First-principles data

| formula | system | theory | remark | lg(k_fwd/s⁻¹) at 200 °C | lg(k_fwd/s⁻¹) at 300 °C | lg(k_fwd/s⁻¹) at 400 °C |
|---|---|---|---|---|---|---|
| SiH3CH3* → SiH2CH3* + H* on I-precovered, Si-terminated tetragonal MoSi2(112) (5.6 I/nm²) | slab cell with a surface area of 1.24 nm² | harmonic transition-state theory on RPBE//rev-vdW-DF2 | the surface itself rearranges; the barrier may be far too high, as the path may not begin at the reactant's lowest pose; the layer rearranges into a higher form than its reference, and a lower one may exist; the search may have missed a lower arrangement of the layer; the reactant is unbound in this method, so this means little | -6.7 | -3.4 | -1.1 |
| SiH3Cl(ads) → SiH3(ads) + Cl(ads) on TiSi2(111) (C54 phase, Si termination, I precoverage 5.9 nm⁻²) | slab cell with a surface area of 1.36 nm² | harmonic transition-state theory on RPBE//rev-vdW-DF2 | the layer has a lower arrangement that the search missed; the surface itself rearranges; the path may rise further; only an estimate, as no saddle converged; the reactant is unbound in this method, so this means little | -0.6 | 1.3 | 2.7 |